Computed values

| formula | space group | case | theory | remark | result |
|---|---|---|---|---|---|
| monoclinic Be2Se2Te3Zn3 | #8 | - | HSEsol | - | calculated bandgap energy 1.6 eV |
| InBi | P63/mmc | (10-10) surface, 10.8 Å film | PBE+D3(BJ) | - | DOS near EF (about ±0.2 eV) 0.619 states/eV per atom |
| rhombohedral BiSbSeTe2 | #160 | nanosheet, 2-layer-thick film | optB86b-vdW | doubtful | ionization potential (IP) 5.0 eV |
| orthorhombic nickel germanide (010) | #62 | thickness t = 3.4 Å | DFT (LDA) | doubtful: it includes the strain energy of another functional's geometry | surface formation energy 1.7 J/m² |